NbSe (P-6m2) / r2SCAN meta-GGA / ρ 8.009 g/cc / average nearest-neighbor distance 2.639 Å / lattice parameter a 3.440 Å / length of lattice vector c 3.477 Å / mean separation ⟨d⟩ between selenium and its 6 closest neighbors 2.639 Å
CrGeO₂ (R3̄m) / r2SCAN meta-GGA / ρ 5.483 g/cc / average nearest-neighbor distance 2.021 Å / lattice parameter a 2.954 Å / length of lattice vector c 18.84 Å / mean separation ⟨d⟩ between chromium and its 6 closest neighbors 1.989 Å
Pt₂Pd₂Fe₃Co₃ (Pmn2₁), superlattice period 2 + 2 / DFT (PBEsol) / ρ 12.41 g/cc / average nearest-neighbor distance 2.486 Å / lattice parameter a 3.575 Å / unit-cell parameter b 5.290 Å / length of lattice vector c 13.41 Å / mean separation ⟨d⟩ between cobalt and its 11 closest neighbors 2.548 Å
Ni₆CuAu (P2/m), superlattice period 1 + 1 / DFT (PBEsol) / ρ 11.12 g/cc / average nearest-neighbor distance 2.458 Å / lattice parameter a 4.357 Å / unit-cell parameter b 2.567 Å / length of lattice vector c 8.325 Å / cell angle beta (conventional cell) 100.9 deg
CrCoGa (I4mm) / DFT (PBEsol) / ρ 8.690 g/cc / average nearest-neighbor distance 2.428 Å / lattice parameter a 2.611 Å / length of lattice vector c 10.13 Å / mean separation ⟨d⟩ between gallium and its 12 closest neighbors 2.578 Å
Am₂O₂BrCl (P4mm), superlattice period 1 + 1 / DFT (PBEsol) / ρ 9.614 g/cc / average nearest-neighbor distance 2.562 Å / lattice parameter a 3.931 Å / length of lattice vector c 7.082 Å / mean separation ⟨d⟩ between chlorine and its 13 closest neighbors 3.221 Å / mean separation ⟨d⟩ between bromine and its 13 closest neighbors 3.282 Å
Au3PdIn (P3m1) / r2SCAN meta-GGA / ρ 13.64 g/cc / average nearest-neighbor distance 2.699 Å / lattice parameter a 4.494 Å / length of lattice vector c 5.653 Å / mean separation ⟨d⟩ between palladium and its 11 closest neighbors 2.964 Å
Ga4PN2Sb (I-4) / r2SCAN meta-GGA / ρ 5.661 g/cc / average nearest-neighbor distance 2.127 Å / lattice parameter a 5.184 Å / length of lattice vector c 10.03 Å / mean separation ⟨d⟩ between gallium and its 2 closest neighbors 2.018 Å
Nb2Al3Pt3 (Pmmm), 1 + 1 superlattice / r2SCAN meta-GGA / ρ 11.33 g/cc / average nearest-neighbor distance 2.708 Å / lattice parameter a 3.802 Å / unit-cell parameter b 4.200 Å / length of lattice vector c 7.818 Å / mean separation ⟨d⟩ between aluminum and its 12 closest neighbors 2.813 Å
Ti4GeB2P (P-6m2) / r2SCAN meta-GGA / ρ 4.721 g/cc / average nearest-neighbor distance 2.334 Å / lattice parameter a 3.241 Å / length of lattice vector c 12.24 Å / mean separation ⟨d⟩ between boron and its 6 closest neighbors 2.244 Å
SrNiRuSiGe (Imm2), superlattice period 1 + 1 / r2SCAN meta-GGA / ρ 6.401 g/cc / average nearest-neighbor distance 2.521 Å / lattice parameter a 4.038 Å / unit-cell parameter b 4.060 Å / length of lattice vector c 11.02 Å / mean separation ⟨d⟩ between germanium and its 4 closest neighbors 2.415 Å
Zn4TeSSe2 (P2221), 2 + 2 superlattice / HSE06 hybrid DFT / ρ 5.084 g/cc / average nearest-neighbor distance 2.451 Å / lattice parameter a 5.741 Å / unit-cell parameter b 11.46 Å / length of lattice vector c 5.750 Å / mean separation ⟨d⟩ between sulfur and its 4 closest neighbors 2.395 Å
Ti₂Pd₃Pt₃ (R3̄m), superlattice period 2 + 2 / r2SCAN meta-GGA / ρ 13.88 g/cc / average nearest-neighbor distance 2.739 Å / lattice parameter a 5.528 Å / length of lattice vector c 27.13 Å / mean separation ⟨d⟩ between platinum and its 12 closest neighbors 2.770 Å / mean separation ⟨d⟩ between palladium and its 12 closest neighbors 2.762 Å
Al₂SSe₂ (I4₁md) / HSE06 hybrid DFT / ρ 2.957 g/cc / average nearest-neighbor distance 2.286 Å / lattice parameter a 6.975 Å / length of lattice vector c 11.26 Å / mean separation ⟨d⟩ between aluminum and its 4 closest neighbors 2.376 Å
Cs₂Al₂BiAsH₂ (P3m1), superlattice period 1 + 1 / HSE06 hybrid DFT / ρ 4.564 g/cc / average nearest-neighbor distance 2.194 Å / lattice parameter a 4.354 Å / length of lattice vector c 13.42 Å / mean separation ⟨d⟩ between bismuth and its 3 closest neighbors 2.705 Å / mean separation ⟨d⟩ between arsenic and its 3 closest neighbors 2.600 Å
Ta₄ReWMnCr (Pmm2), superlattice period 3 + 3 / r2SCAN meta-GGA / ρ 16.07 g/cc / average nearest-neighbor distance 2.669 Å / lattice parameter a 3.138 Å / unit-cell parameter b 13.39 Å / length of lattice vector c 8.856 Å